Simulation summary

formula, space group, method, theoretical maximum power conversion efficiency of a 0.5 μm thick solar cell from direct absorption [%]
triclinic barium copper gallium fluoride (Ba2Cu2GaF12), P-1, r²SCAN shifted to the HSE06 gap, 5.4